r2SCAN+rVV10 run on PdSiBr₇ [#2] (remark: the magnetic order is undecided) finished: site magnetic moment (max.) = 0.49 μB, magnetic polarization J = 0.00 T, min(E_non-FM) − EFM = -1 meV per magnetic atom
r2SCAN meta-GGA run on Gd₂NF₃ [#26] (remark: the magnetic order is undecided) finished: site magnetic moment (max.) = 6.86 μB, magnetic polarization J = 0.00 T, min(E_non-FM) − EFM = 0.0 meV per magnetic atom
r2SCAN+U run on Cs2V2Br5F [Amm2] finished: site magnetic moment (max.) = 2.17 μB, magnetic polarization J = 0.00 T, min(E_non-FM) − EFM = -71 meV per magnetic atom
r2SCAN+U run on FeSc₂AlO₆ [#31] finished: site magnetic moment (max.) = 3.80 μB, magnetic polarization J = 0.00 T, min(E_non-FM) − EFM = -211 meV per magnetic atom